| formula | case | functional | remark | result |
|---|---|---|---|---|
| gaseous Mo(OMe)3⁺ | singlet, cation of: trimethoxomolybdenum | ωB97M-V//ωB97X-D3(BJ) | a ground state's spin is unsure | E_el(S = 1) − E_el(S = 0) 0.22 eV |
| gaseous La(iPr-fmd) | name: (N,N'-diisopropylformamidinato)lanthanum | ωB97M-V//ωB97X-D3(BJ) | a ground state's spin is unsure | E_el(S = 1) − E_el(S = 0) 0.39 eV |
| gaseous MnO3⁻ | singlet, anion of: manganese trioxide | PBE0-D3(BJ)//ωB97X-D3(BJ) | - | E_el(S = 1) − E_el(S = 0) 0.10 eV |
| gaseous Rh(CO)(CNMe)⁺ | singlet, cation of: carbonyl(methyl isocyanide)rhodium | r²SCAN-D4//ωB97X-D3(BJ) | a ground state's spin is unsure | E_el(S = 1) − E_el(S = 0) 0.16 eV |
| gaseous La(OH) | name: hydroxolanthanum | PBE0-D3(BJ)//ωB97X-D3(BJ) | - | E_el(S = 1) − E_el(S = 0) 0.12 eV |
| gaseous ZrCl2(NH2)⁻ | singlet, anion of: amidodichlorozirconium | ωB97M-V//ωB97X-D3(BJ) | - | E_el(S = 1) − E_el(S = 0) 0.29 eV |
| gaseous ZrCp2Cl⁻ | singlet, anion of: chlorobis(cyclopentadienyl)zirconium | r²SCAN-D4//ωB97X-D3(BJ) | a ground state's spin is unsure | E_el(S = 1) − E_el(S = 0) -0.03 eV |
| gaseous Mo(CO)2(NH3) | name: amminedicarbonylmolybdenum | B2GP-PLYP-D3(BJ)//ωB97X-D3(BJ) | a ground state's spin is unsure | E_el(S = 1) − E_el(S = 0) 0.18 eV |
| gaseous IrHCl3⁺ | singlet, cation of: trichlorohydridoiridium | PBE0-D3(BJ)//ωB97X-D3(BJ) | - | E_el(S = 1) − E_el(S = 0) 0.54 eV |
| gaseous HfCp(NMe2)2⁻ | singlet, anion of: (cyclopentadienyl)bis(dimethylamido)hafnium | ωB97M-V//ωB97X-D3(BJ) | more diffuse functions might bind the anion more; the ion is at best metastable | E_el(S = 1) − E_el(S = 0) 0.41 eV |
| gaseous IrMeF⁻ | singlet, rearranged, anion of: fluoro(methyl)iridium | ωB97M-V//ωB97X-D3(BJ) | a ground state's spin is unsure | E_el(S = 1) − E_el(S = 0) -0.08 eV |
| gaseous RuH(CO)2⁻ | singlet, anion of: dicarbonylhydridoruthenium | PBE0-D3(BJ)//ωB97X-D3(BJ) | - | E_el(S = 1) − E_el(S = 0) 0.42 eV |
| gaseous Ta(NtBu)(OH) | name: (tert-butylimido)(hydroxo)tantalum | r²SCAN-D4//ωB97X-D3(BJ) | - | E_el(S = 1) − E_el(S = 0) 0.25 eV |
| gaseous Ta(NtBu)(NH2) | name: amido(tert-butylimido)tantalum | ωB97M-V//ωB97X-D3(BJ) | - | E_el(S = 1) − E_el(S = 0) 0.45 eV |
| gaseous HfBr3⁻ | singlet, anion of: hafnium tribromide | ωB97M-V//ωB97X-D3(BJ) | - | E_el(S = 1) − E_el(S = 0) 0.37 eV |
| gaseous OsO | name: osmium monoxide | B2GP-PLYP-D3(BJ)//ωB97X-D3(BJ) | a ground state's spin is unsure; lacks the spin-orbit correction | E_el(S = 1) − E_el(S = 0) -0.03 eV; electronic energy of the quintet relative to the singlet 0.04 eV |